Calculated properties

amorphous InGaZnO4, 12 O atoms (those within 4 Å of the defect) at an O vacancy (charge 0; the missing O was bonded to 2 In, 1 Ga and 1 Zn; nearest metals Ga at 1.4 Å, In at 2.0 Å, Zn at 2.5 Å, In at 2.7 Å and Zn at 3.2 Å); r²SCAN (remark: not checked against measurements; a learned potential made the glass); initial-state contribution to the mean oxygen 1s binding-energy shift from the same atoms in the absence of the defect: -0.07 eV